First-principles data

harmonic transition-state theory on r2SCAN+rVV10//rev-vdW-DF2 gives the reaction Mo(N(CH3)2)(NH)* + H* → Mo(NH)* + HN(CH3)2* on Mo/N-terminated β-Mo2N(001) (remark: the same calculation in rev-vdW-DF2 missed its lab check on barriers; the program warned about an electronic state; the saddle is only one stage's, and another may be higher; a much lower path may exist; DFT didn't follow the whole path) a log₁₀(k_−1/s⁻¹), reverse step, per site with θ = 1 for each reacting adsorbate, T = 300 °C of 6.6.

r²SCAN predicts that S segregated at the Σ5 (310)[001] symmetric tilt grain boundary in fcc Ag (solute coverage of one atom per 1.07 nm²) (remark: only its sign was checked against measurements) has a Rice-Wang embrittlement energy per solute atom, signed negative for embrittlers and positive for cohesion enhancers, solute not redistributed after cleavage of -0.85 eV and a ΔW_sep per unit area, no solute redistribution after cleavage of -0.13 J/m2.

r²SCAN gives an O atom (bonded to 2 In and 2 Ga; 3.65 Å from the defect) at an O vacancy (charge 0; the missing O was bonded to 2 In and 1 Ga; nearest metals Ga at 1.6 Å, In at 2.0 Å, In at 2.2 Å, Ga at 3.0 Å and In at 3.5 Å) in non-crystalline In-Ga oxide of metal composition In:Ga = 3:1 (remark: such values missed their lab check; a learned potential made the glass) a ¹⁷O quadrupolar coupling constant C_Q of 1.90 MHz and an electric field gradient asymmetry parameter of 0.77.

ωB97X-D3(BJ) predicts that gaseous MoOI2⁺ (doublet, cation of: diiodooxomolybdenum) has an internuclear separation R(Mo–O) of 1.620 Å, a molybdenum–iodine distance (centre to ligand) of 2.486 Å, an angle I-Mo-I of 112 degrees and an angle I-Mo-O of 111 degrees.

CCSD(T)//PBE0-D3(BJ) gives the gas-phase reaction ZrCl3(OMe) → ZrCl3 + OMe (remark: not checked against measurements) a bond-breaking enthalpy at 298 K of 490.5 kJ/mol.

LAK on r2SCAN geometries gives an O atom (neighbours Zn at 1.90 Å (which has 4 O), Zn at 1.99 Å (4 O), In at 2.16 Å (6 O); 3.13 Å from the defect) at interstitial H (charge -1; as H on metal; nearest metals Zn at 1.7 Å, In at 1.9 Å, Zn at 2.5 Å, In at 2.9 Å and Zn at 3.2 Å) in amorphous In-Ga-Zn oxide (In:Ga:Zn = 1:1:4) (remark: such values missed their lab check; a learned potential made the glass; usually not the lowest form at this charge; the sign means little, as η is near 1) a ¹⁷O quadrupolar coupling constant C_Q of 4.32 MHz and an electric field gradient asymmetry parameter of 0.99.

a collision-limit estimate on CCSD(T)//PBE0-D3(BJ) gives the gas-phase reaction LaCp2(OtBu) → LaCp2 + OtBu (remark: not checked against measurements; a large T1 diagnostic) an upper limit of log10 k∞ (k∞ in s⁻¹) at 200 °C of -36.5, an upper limit of log10 k∞ (k∞ in s⁻¹) at 300 °C of -26.9 and an upper limit of log10 k∞ (k∞ in s⁻¹) at 400 °C of -20.3.

rev-vdW-DF2 gives CH3C(C)CHC(C)CH3 adsorbed on Ru(0001) a q_Bader(ads) of -0.96 e, a work function shift on adsorption at 1 adsorbate per 1.02 nm² of -0.84 eV and an ω_max of the adsorbate (harmonic) of 3019 cm-1.

RPBE//PBE0-D3(BJ) predicts that the gas-phase reaction Al(N(CH3)2)2(Me-amd) → AlH(N(CH3)2)(Me-amd) + CH3NCH2 (Me-amd: N,N'-dimethylacetamidinate) (remark: not checked against measurements) has a molar enthalpy of reaction at 298 K of 113.4 kJ/mol.

ωB97M-V//ωB97X-D3(BJ) predicts that the gas-phase dissociative ionization e⁻ + SiF2(OSiMe3) → SiF(OSiMe3)⁺ + F + 2 e⁻ (remark: not checked against measurements) has a thermochemical threshold Eth(0 K) of 13.48 eV.

GGA-PBEsol predicts that In/Ta co-substituted Pca2₁ HfO2 (In on 12.5% of cation sites, Ta on 12.5% of cation sites) (fully relaxed, one Hf24In4Ta4O64 special quasirandom structure (SQS), single-domain, x_1 along the long axis and x_3 along P, with P referenced to fluorite) (remark: not checked against measurements) has a piezoelectric modulus e33 of -1.49 C/m², a piezoelectric modulus e31 of -2.18 C/m², a piezoelectric modulus e32 of -1.46 C/m², a piezoelectric modulus e15 of -0.32 C/m² and a piezoelectric modulus e24 of 0.64 C/m².

transition-state theory on rev-vdW-DF2//r2SCAN+rVV10 predicts that the reaction O-H* + MoOCl4 → O-MoOCl3* + HCl at a full inhibitor layer of bis(dimethylamino)dimethylsilane (bound by SiMe2(NMe2)2 + H* → SiC4H12N* + C2H7N; 1.8 per nm²), less one molecule per cell, on a-Al2O3 (7.2 OH/nm²) (10 Pa gas pressure, 1.11 nm² cell) (remark: not checked against measurements; one patch of a glass that a learned potential made; other bonds change too; the slab has a lower form; with estimated vibrations) has a log10 of the net rate per site in s⁻¹ at 250 °C, ignoring competing reactions of 4.2, a log10 of the net rate per site in s⁻¹ at 400 °C, ignoring competing reactions of 4.1 and a log10 of the net rate per site in s⁻¹ at 550 °C, ignoring competing reactions of 3.8.

r2SCAN+rVV10 predicts that a slab model of the orthorhombic Pca21 Hf0.5Zr0.5O2 (101) surface (free-standing, 8 cation layers) (polar c axis, alternating Hf/Zr planes, Cl⁻ and H⁺ added to the positive and negative faces respectively, 1 of each per 37 Å² surface cell) (remark: not checked against measurements) has a surface stress along the 5.04 Å cell edge (tensile positive) of 0.55 N/m, a surface stress perpendicular to the 5.04 Å cell edge (tensile positive) of 3.43 N/m and an absolute shear surface stress along the 5.04 Å lattice vector of 1.08 N/m.

rev-vdW-DF2 gives isolated sodium adatom on an unsupported 2H-MoSe2 monolayer an equilibrium charge state at midgap of 1 e.

r²SCAN gives C_Nb in ferroelectric NbLiO3 (R3c) a QTAIM charge of the C atom with the defect in the +3 charge state of 2.32 e and a QTAIM charge of the C atom with the defect in the -1 charge state of 2.31 e.

scalar-relativistic LDA predicts that an isolated Ne⁰–Fe⁰ atom pair (CM-frame energies, classical scattering off the repulsive wall of the lowest electronic state found) (remark: not checked against measurements) has a diffusion cross section at 100 eV of 2.48 Å², a diffusion cross section at 300 eV of 1.37 Å², a diffusion cross section at 1000 eV of 0.657 Å² and a diffusion cross section at 3000 eV of 0.301 Å².

r2SCAN+rVV10 predicts that polar orthorhombic (Pca21) HfO2 with Al on 12.5% of the cation sites, Si on 6.25% of the cation sites and compensating vacancies on 3.12% of the O sites (stress-free, one quasi-random Hf26Al4Si2O62 cell) has a Bader charge of Al (average) of 2.59 e, a Bader charge of Hf (average) of 2.72 e, a Bader charge of Si (average) of 3.31 e and a Bader charge of O (average) of -1.41 e.

DD-PBE0 on r2SCAN+rVV10 geometries gives the 8-formula-unit perovskite CaTiO3 cell containing 2 Y in place of Ca and 1 vacant Ca site (lowest-energy configuration found, zero stress, space group Pm) (remark: not checked against measurements) a theoretical energy band gap of 4.1 eV.

RPBE on rescaled rev-vdW-DF2 geometries predicts that the I_Ni defect 4.0 Å beneath the Ni/Si-terminated (111) surface of NiSi (indexed with b < a < c) (remark: the same calculation in rev-vdW-DF2 missed its lab check on pure metals; metastable, as a structure with a displaced host atom lies over 1 eV lower) has a substitutional defect formation energy E_f (I source: gaseous HI − ½ H2, Ni sink: ferromagnetic solid Ni) of 6.30 eV.

RPBE on PBEsol geometries predicts that Ge_W at the 1/2⟨111⟩ edge dislocation in W (Im-3m) (Burgers vector b = 1/2⟨111⟩, ξ = ⟨112⟩, glide on (110), linear defect density of 1 per 7.7 Å) (remark: the same calculation in r2SCAN missed its lab check) has a defect–dislocation binding energy, positive for attraction of 1.21 eV.

HSE06 at r2SCAN's lattice gives the (H_i–Sb_Si) defect complex in diamond cubic Si (Fd-3m) (charge 0, C3v symmetry, local vibrational mode: the highest of 2, mainly a stretch of Si-H) a vibrational wavenumber in the harmonic approximation using a cell with 64 sites and a single k point of 1703 cm-1.

r2SCAN+rVV10//rev-vdW-DF2 predicts that SiH2OC(CH3)(CHC(CH3)(O))(ads) on Ni(111) (remark: the same calculation in rev-vdW-DF2 missed its lab check; some starts fell apart, so it may be short-lived) has a formation energy (gas-phase reference states: CH4, H2O, SiH4, H2) of 2.74 eV.

rev-vdW-DF2 gives the surface reaction SiI3* → SiI2* + I* on the Si-terminated IrSi(011) surface (axes b < a < c) (remark: not checked against measurements) a reaction energy for separately adsorbed reactants and products of -0.77 eV.

r2SCAN+rVV10 predicts that a Cl atom (in ClMoO2; bonded to Mo) of the adsorbed product of the step O-H* + MoO2Cl2 → O-MoO2Cl* + HCl on surface-hydroxylated bixbyite-structured In2O3(111) bearing 3.4 bridge-bonded OH per nm² (surface coverage 0.56 nm⁻²) (remark: the product may have lower forms) has a d(Cl–Mo) of 2.26 Å and a height above the topmost non-hydrogen atom of the adsorbate-free surface of 3.6 Å.